Simulation summary

single Cr atom on unsupported graphene with a six-carbon hole (one ring) functionalized with H, one per rim atom on all 6 rim atoms / RPBE on r2SCAN+rVV10 geometries (remark: the same calculation in r2SCAN+rVV10 missed its lab check) / maximum binding energy over all sites, relative to the free atom (positive = bound): 0.16 eV / transition-state energy for penetration relative to the free atom: 1.13 eV / energy relative to an adatom on the pristine sheet at its deepest site: -0.21 eV / relative energy of the pass-through transition state (zero: adatom on pristine sheet): 1.09 eV
single V adatom on freestanding monolayer graphene with a divacancy edged by 4 alternating N and O dopants / r2SCAN+rVV10 (remark: this method missed its lab check) / maximum binding energy over all sites, relative to the free atom (positive = bound): 4.87 eV / transition-state energy for penetration relative to the free atom: -4.76 eV / energy relative to bulk V at its deepest site: 0.04 eV / energy of the penetration transition state referenced to bulk V: 0.15 eV / energy relative to an adatom on the pristine sheet at its deepest site: -3.79 eV / relative energy of the pass-through transition state (zero: adatom on pristine sheet): -3.68 eV
one Ga atom on free-standing 1L 1H-MoS₂ with a 21.8°-misoriented 5-7 tilt boundary with S-S bonds / HSE06+rVV10 on r2SCAN+rVV10 geometries (remark: the same calculation in r2SCAN+rVV10 missed its lab check) / maximum binding energy over all sites, relative to the free atom (positive = bound): 2.78 eV / transition-state energy for penetration relative to the free atom: -1.44 eV / energy relative to an adatom on the pristine sheet at its deepest site: -1.27 eV / relative energy of the pass-through transition state (zero: adatom on pristine sheet): 0.06 eV
Al adatom on free-standing single-layer hexagonal BN with a four-atom vacancy (one N plus its three nearest neighbours) and 6 O-substituted rim atoms / HSE06+rVV10 on r2SCAN+rVV10 geometries (remark: the same calculation in r2SCAN+rVV10 missed its lab check) / maximum binding energy over all sites, relative to the free atom (positive = bound): 0.43 eV / transition-state energy for penetration relative to the free atom: 0.03 eV / energy relative to an adatom on the pristine sheet at its deepest site: -0.10 eV / relative energy of the pass-through transition state (zero: adatom on pristine sheet): 0.35 eV
free-standing defect-free graphene with one Ti adatom, at 6% biaxial tensile strain / RPBE on r2SCAN+rVV10 geometries (remark: the same calculation in r2SCAN+rVV10 missed its lab check) / maximum binding energy over all sites, relative to the free atom (positive = bound): 1.88 eV / transition-state energy for penetration relative to the free atom: 2.68 eV
one Mo atom on a substrate-free 1T-HfS₂ single layer with an isolated S vacancy in the upper atomic plane of S / rev-vdW-DF2 on r2SCAN+rVV10 geometries (remark: the same calculation in r2SCAN+rVV10 missed its lab check) / maximum binding energy over all sites, relative to the free atom (positive = bound): 4.34 eV / transition-state energy for penetration relative to the free atom: -1.93 eV / energy relative to an adatom on the pristine sheet at its deepest site: -0.19 eV / relative energy of the pass-through transition state (zero: adatom on pristine sheet): 2.22 eV
lone yttrium atom on a free-standing one-layer 1H-MoS₂ membrane with one vacant S column (two S atoms missing) / r2SCAN+rVV10 (remark: this method missed its lab check) / maximum binding energy over all sites, relative to the free atom (positive = bound): 5.49 eV / transition-state energy for penetration relative to the free atom: -0.49 eV / energy relative to bulk Y at its deepest site: -1.16 eV / energy of the penetration transition state referenced to bulk Y: 3.85 eV / energy relative to an adatom on the pristine sheet at its deepest site: -2.85 eV / relative energy of the pass-through transition state (zero: adatom on pristine sheet): 2.15 eV
single Zn atom on suspended single-layer 1H-WSe₂ with one V_Se in the top face / rev-vdW-DF2 on r2SCAN+rVV10 geometries (remark: the same calculation in r2SCAN+rVV10 missed its lab check) / maximum binding energy over all sites, relative to the free atom (positive = bound): 0.30 eV / transition-state energy for penetration relative to the free atom: 3.79 eV / energy relative to an adatom on the pristine sheet at its deepest site: -0.16 eV / relative energy of the pass-through transition state (zero: adatom on pristine sheet): 3.93 eV
lone molybdenum (Mo) atom on free-standing pristine monolayer 1H-WSe₂, lattice stretched 2% in both in-plane directions / RPBE on r2SCAN+rVV10 geometries (remark: the same calculation in r2SCAN+rVV10 missed its lab check) / maximum binding energy over all sites, relative to the free atom (positive = bound): 1.40 eV
one Ni atom on free-standing graphene with a single C vacancy / HSE06+rVV10 on r2SCAN+rVV10 geometries (remark: the same calculation in r2SCAN+rVV10 missed its lab check) / maximum binding energy over all sites, relative to the free atom (positive = bound): 5.88 eV / transition-state energy for penetration relative to the free atom: -3.70 eV / energy relative to an adatom on the pristine sheet at its deepest site: -5.31 eV / relative energy of the pass-through transition state (zero: adatom on pristine sheet): -3.14 eV
one Mn atom on free-standing graphene with a six-atom hole (one ring) / rev-vdW-DF2 on r2SCAN+rVV10 geometries (remark: the same calculation in r2SCAN+rVV10 missed its lab check) / maximum binding energy over all sites, relative to the free atom (positive = bound): 6.74 eV / energy relative to an adatom on the pristine sheet at its deepest site: -6.54 eV
Cu (space group Fm-3m), Ti-P pair (Ti on Cu's site and P on Cu's site), 108-site supercell, 4.45 Å apart, on lattice sites 4.37 Å apart, sharing 2 host neighbours / r2SCAN (remark: this method missed its lab check on indium's pairs in Cu and Ag) / binding energy (positive for attraction): 0.018 eV
lone palladium (Pd) atom on free-standing pristine monolayer 1H-WSe₂, lattice stretched 6% in both in-plane directions / rev-vdW-DF2 on r2SCAN+rVV10 geometries (remark: the same calculation in r2SCAN+rVV10 missed its lab check) / maximum binding energy over all sites, relative to the free atom (positive = bound): 2.35 eV / transition-state energy for penetration relative to the free atom: -0.78 eV
single Sr atom on a freestanding h-BN sheet, one layer thick, with one N atom removed / r2SCAN+rVV10 (remark: this method missed its lab check) / maximum binding energy over all sites, relative to the free atom (positive = bound): 1.42 eV / transition-state energy for penetration relative to the free atom: 4.63 eV / energy relative to bulk Sr at its deepest site: 0.56 eV / energy of the penetration transition state referenced to bulk Sr: 6.61 eV / energy relative to an adatom on the pristine sheet at its deepest site: -1.20 eV / relative energy of the pass-through transition state (zero: adatom on pristine sheet): 4.85 eV
single Sn atom on freestanding graphene with a divacancy reconstructed into three pentagons and three heptagons / HSE06+rVV10 on r2SCAN+rVV10 geometries (remark: the same calculation in r2SCAN+rVV10 missed its lab check) / maximum binding energy over all sites, relative to the free atom (positive = bound): 2.69 eV / transition-state energy for penetration relative to the free atom: 4.94 eV / energy relative to an adatom on the pristine sheet at its deepest site: -2.23 eV / relative energy of the pass-through transition state (zero: adatom on pristine sheet): 5.39 eV
one Mo atom on free-standing graphene with a six-atom hole (one ring) whose 6 rim atoms are replaced by O / RPBE on r2SCAN+rVV10 geometries (remark: the same calculation in r2SCAN+rVV10 missed its lab check) / maximum binding energy over all sites, relative to the free atom (positive = bound): 1.52 eV / transition-state energy for penetration relative to the free atom: 0.44 eV / energy relative to an adatom on the pristine sheet at its deepest site: -1.70 eV / relative energy of the pass-through transition state (zero: adatom on pristine sheet): 0.26 eV